Computed values

AlLiB$_{14}$ [Imma] was studied in r²SCAN, where its Al NQCC (absolute value) equals 17.1 MHz and its highest zero-field quadrupole resonance frequency of the Al nuclei equals 4.62 MHz. Within r²SCAN, TaInCoS$_{3}$ [P2$_{1}$/m] is found to have an In NQCC (absolute value) of 64.1 MHz, a highest zero-field quadrupole resonance frequency of the In nuclei of 9.85 MHz, a principal component of the electric field gradient at the tantalum site of -9.89 ×10²¹ V/m², an asymmetry parameter η of the Ta EFG tensor of 0.43, a Ta NQCC (absolute value) of 758 MHz and a highest zero-field quadrupole resonance frequency of the Ta nuclei of 159 MHz. Within r²SCAN+rVV10, PdCaCl$_{6}$ [P-31c] is found to have a Cl NQCC (absolute value) of 53.1 MHz and a highest zero-field quadrupole resonance frequency of the Cl nuclei of 26.7 MHz. KCrSnTe3 [P21/m] was studied in r²SCAN+rVV10, where its Cr NQCC (absolute value) equals 2.23 MHz, its highest zero-field quadrupole resonance frequency of the Cr nuclei equals 1.12 MHz, its principal component of the electric field gradient at the tin site equals -12.3 ×10²¹ V/m² and its asymmetry parameter η of the Sn EFG tensor equals 0.11. Within r²SCAN, Al$_{2}$Au$_{6}$Pd [C2/m] is found to have an Al NQCC (absolute value) of 4.52 MHz and a highest zero-field quadrupole resonance frequency of the Al nuclei of 1.24 MHz. Within r²SCAN, Zn$_{3}$HfSc$_{2}$ [P-3m1] is found to have a Hf NQCC (absolute value) of 483 MHz and a highest zero-field quadrupole resonance frequency of the Hf nuclei of 103 MHz. Within r²SCAN, CaOHF [Pmn2$_{1}$] is found to have an O NQCC (absolute value) of 7.53 MHz, a highest zero-field quadrupole resonance frequency of the O nuclei of 2.26 MHz, a principal component of the electric field gradient at the hydrogen site of 4.06 ×10²¹ V/m², an asymmetry parameter η of the H EFG tensor of 0.03, a H NQCC (absolute value) of 0.280 MHz and a highest zero-field quadrupole resonance frequency of the H nuclei of 0.212 MHz. CsNiC$_{2}$N$_{2}$Br [I4/mmm] was studied in r²SCAN, where its Br NQCC (absolute value) equals 140 MHz and its highest zero-field quadrupole resonance frequency of the Br nuclei equals 70.1 MHz. SrCa2LaCu [P4/mmm] was studied in r²SCAN, where its Ca NQCC (absolute value) equals 4.28 MHz, its highest zero-field quadrupole resonance frequency of the Ca nuclei equals 0.917 MHz, its principal component of the electric field gradient at the lanthanum site equals -4.02 ×10²¹ V/m², its asymmetry parameter η of the La EFG tensor equals 0.00, its La NQCC (absolute value) equals 20.0 MHz and its highest zero-field quadrupole resonance frequency of the La nuclei equals 4.29 MHz. InPd$_{2}$Pr$_{2}$ [P4/mbm] was studied in r²SCAN, where its In NQCC (absolute value) equals 125 MHz and its highest zero-field quadrupole resonance frequency of the In nuclei equals 20.8 MHz. Within r²SCAN, CuV [P2$_{1}$/m] is found to have a Cu NQCC (absolute value) of 3.73 MHz and a highest zero-field quadrupole resonance frequency of the Cu nuclei of 2.06 MHz. Within r²SCAN+rVV10, BaIn2ThTe4 [P2/m] is found to have a Th NQCC (absolute value) of 1134 MHz and a highest zero-field quadrupole resonance frequency of the Th nuclei of 324 MHz.